Calculated properties

Within r2SCAN+rVV10//rev-vdW-DF2, CHC* → C2* + H* on Rh(211) (remark: the same calculation in rev-vdW-DF2 missed its lab check; the slab's lower magnetic state isn't used) is found to have a barrier height from the adsorbed reactant to the transition state of 1.05 eV.
decomposition of adsorbed Mo(CO)2 to adsorbed Mo(CO) and adsorbed CO on Mo(321) with 10.8 preadsorbed N atoms per nm² (periodic surface cell of 1.11 square nanometres) was studied in rev-vdW-DF2 (remark: this method missed its lab check on clean surfaces' barriers; the surface itself rearranges; the layer rearranges into a higher form than its reference, and a lower one may exist; the layer has a lower arrangement that the search missed; the search may have missed a lower arrangement of the layer; only an estimate, as no saddle converged), where its barrier height from the adsorbed reactant to the transition state equals 0.66 eV.
the reaction cyclo[C(CH)CH(O)CHCCCH]* → CHCCHCCCHCHO* on Ru(10-11) was studied in rev-vdW-DF2 (remark: this method missed its lab check), where its barrier height from the adsorbed reactant to the transition state equals 1.00 eV.
cyclo[CCH(O)CH2CH2CCHCH2CH2]* → cyclo[CCH(O)CH2CH2CCHCH2CH]* + H* on Ir(111) was studied in rev-vdW-DF2 (remark: this method missed its lab check), where its barrier height from the adsorbed reactant to the transition state equals 0.16 eV.